First-principles data

With r2SCAN, we obtain for a CCaLa2(10-12) slab (No. 164) an E_surf of 0.58 J/m^2. Calculations on MnSnF6 (R-3) with r2SCAN+rVV10 yield a D_calc of 4.42 g/cm3, an energy above the lowest-energy combination of other phases of -84 meV atom⁻¹ and a cohesive energy per atom of 4.38 eV/atom. Experiment gives it a density of 3.99 g/cm³ (LiSbF6 type, from X-ray cell). Calculations on Cu5Pd4Sb (No. 2) with r2SCAN yield a D_calc of 10.37 g/cm3, an energy above the lowest-energy combination of other phases of 44 meV atom⁻¹, a cohesive energy per atom of 4.02 eV/atom and a total density of states (TDOS) at E_F of 0.28 per eV per atom. Calculations on CdCsNdTe3 (No. 63) with r2SCAN yield a G of 11 GPa and a modulus of elasticity of 27 GPa. With optB86b-vdW, we obtain for AsCaLi (No. 62) an E_f of -1.13 eV/atom. Calculations on BiMg2O4 (C2/m) with r2SCAN yield a bulk modulus B of 116 GPa. Calculations on the (010) surface of CaBeO2 (P212121) with r2SCAN yield an ionization potential of 5.30 eV. With r2SCAN+rVV10, we obtain for BeP2Si (No. 122) a D_calc of 2.48 g/cm3, an energy above the lowest-energy combination of other phases of -153 meV atom⁻¹ and a cohesive energy per atom of 4.40 eV/atom. Calculations on Fe2BiO (I41/amd) with r2SCAN yield a magnetic moment per atom of 0.00 Bohr magnetons per atom. With r2SCANh, we obtain for CsTiVF6 (Imma) a computed E_g of 1.13 eV. Calculations on Li3Nb7O19 (No. 176) with r2SCANh yield a volume of 11.5 Å3/atom. Calculations on Cs2S4Zn3 (No. 72) with r2SCAN yield a bulk modulus B of 33 GPa.